Computed values

1. Zr7HfSi8 in Cm: PET-MAD-S 1.6 (machine-learned potential) cell volume per atom 17.6 Å^3/atom
2. Na3SeH in Pm-3m: rVV10 cell volume per atom 18.5 Å^3/atom